Calculated properties

CdHgAsI (space group R3m), (11-20) surface, 9.2 Å film by GGA-PBE → E_vac − E_VBM 5.29 eV
L11 NiCu (space group #166), (10-10) surface, film thickness 4.9 Å by GGA-PBEsol → vacuum work function 4.77 eV
trigonal PtSeTe (space group #156), (11-20) surface, film thickness 9.8 Å by GGA-PBE → average distance from each atom to its closest neighbor 2.530 Å, slab thickness d between the centres of the outermost atoms 8.056 Å, minimum atomic pair distance r_min 2.435 Å
hexagonal MoSiC2 (space group #186) by PET-OMAD-S (machine-learned potential) → volume per atom 11.4 Å^3/atom
tetragonal germanium(IV) sulfide (GeS2) (space group #137) by PBEsol+D3 → reciprocal of the direction-averaged inverse hole effective mass 1.163 m₀
Pb6S5Se (space group C2/m) by GGA-PBE (remark: doubtful) → conduction-band effective mass 0.15 m₀
NbMoN2 (space group P-6m2), (11-20) surface, 7.2 Å film by r²SCAN → vacuum work function 4.31 eV
hexagonal ordered Sn0.5Ge0.5 (space group #187), (0001) surface, 21.6-Å-thick slab passivated with hydrogen by GGA-PBE → distance between the slab's top and bottom atomic planes, not counting H 18.66 Å, minimum interatomic distance excluding H atoms 2.511 Å
trigonal Sr2CaF6 (space group #164) by GGA-PBE → computed largest E_g near the Fermi energy 7.219 eV, computed electronic gap between occupied and empty levels 7.219 eV
Zn2GaAl3O8 (space group Cm), neutral Zn vacancy (site 2 of 2), 28-atom cell, from the pure elements by r²SCAN (remark: doubtful: it includes the strain energy of another functional's geometry) → ΔE_f 6.16 eV
trigonal ordered In0.5Ga0.5N (space group #156), O substitutional on N (O_{N}) (next to 1 Ga and 3 In), +0.75% biaxial strain in the (0001) plane (indexed on the ordered cell), 1 in 18 by LAK (remark: doubtful: it includes the strain energy of another functional's geometry) → ΔE_sub -2.10 eV
HfZrCl8 (space group P2) by MACE-MPA-0+D3(BJ) (machine-learned potential) → bulk modulus K 14 GPa
CrB-type zirconium monosilicide, (010) surface, film thickness 14.8 Å by LDA → N(E) within ~0.2 eV of E_F 0.696 states/eV per atom
monoclinic Cs2TiPS (space group #10), Si substitutional on P (Si_{P}), on 1 of 5 sublattice sites by GGA-PBEsol (remark: doubtful: it includes the strain energy of another functional's geometry) → ΔE_sub 1.27 eV
orthorhombic InAlAsP (space group #25), neutral vacancy on the P sublattice (V_{P}), supercell size: 32 atoms by GGA-PBEsol → mean outward displacement of first-shell atoms from the defect site -0.175 Å, maximum displacement of a host atom from its unrelaxed position 0.510 Å
Pt2GeSi (space group Pmn21), (100) surface, 7.3 Å film by GGA-PBEsol → surface formation energy 1.52 J m-2
monoclinic ordered Pd2Ge0.5Si0.5 (space group #12), (100) surface, film thickness 13.2 Å by GGA-PBEsol → surface formation energy 1.10 J m-2
InAlN2 (space group I-42d), (110) surface, 5.0 Å film by GGA-PBE → electron affinity (EA) 4.34 eV
rhombohedral ZnAl3C3 (space group #160), Cd substitutional on Zn (Cd_{Zn}), dopant: Cd, 14.3% by GGA-PBEsol (remark: doubtful) → N(E) within ~0.4 eV of E_F 0.389 states/eV per atom
tetragonal lutetium oxychloride (LuOCl) (space group #129) by GGA-PBE → volume per atom 19.3 Å^3/atom
rhombohedral YCu3Te3 (space group #148), neutral vacancy on the Cu sublattice (V_{Cu}), supercell size: 28 atoms, reference: pure elements by r²SCAN (remark: doubtful: it includes the strain energy of another functional's geometry) → ΔE_f -0.23 eV
D019 Fe3Ga, Al substitutional on Ga (Al_{Ga}), on 1 of 6 sublattice sites by GGA-PBEsol → ΔE_sub -0.12 eV
BiSb3Se6, Ti substitutional on Sb (Ti_{Sb}) (site 1 of 3) in a sheet, on 1 of 6 sublattice sites by GGA-PBEsol (remark: doubtful: the moment doesn't fit the electron count, so bands are partly filled on this k-mesh) → computed largest E_g near the Fermi energy 0.559 eV, computed electronic gap between occupied and empty levels 0.000 eV
tetragonal CsMn2P2 (space group #139), (101) surface, film thickness 3.6 Å by GGA-PBEsol → average distance from each atom to its closest neighbor 2.455 Å, slab thickness d between the centres of the outermost atoms 2.400 Å, minimum atomic pair distance r_min 2.202 Å
TiZrSnS6, sheet by GGA-PBEsol → E_f -1.08 eV per atom
orthorhombic SrFe2O3 (space group #65), (100) surface, film thickness 5.8 Å by GGA-PBEsol → vacuum work function 3.16 eV
rhombohedral Zr4WC5 (space group #166), neutral vacancy on the C sublattice (V_{C}) (site 1 of 3), supercell size: 30 atoms by r²SCAN → N(E) within ~0.4 eV of E_F 0.242 states/eV per atom
molybdenum(VI) oxide-II, 2D form, thickness of 2 layers by SCAN → computed band-gap energy 1.95 eV [experiment: bulk MoO3 (α, Pnma): band gap = 3.1 eV]
monoclinic TaW7N8 (space group #6), neutral vacancy on the W sublattice (V_{W}) (site 2 of 7), supercell size: 32 atoms by r2SCAN+D3(BJ)-ATM+SOC → N(E) within ~0.4 eV of E_F 0.379 states/eV per atom
LiAu3, (111) film, about 9 Å thick by vdW-DF-C09 → vacuum work function 4.55 eV
orthorhombic TiPdSi2 (space group #31) by MACE-MPA-0 (machine-learned potential) → volume per atom 14.2 Å^3/atom
tetragonal CuSnO2 (space group #99), 2D form, thickness of 4 layers by PBE+U (remark: doubtful) → N(E) within ~0.2 eV of E_F 0.326 states/eV per atom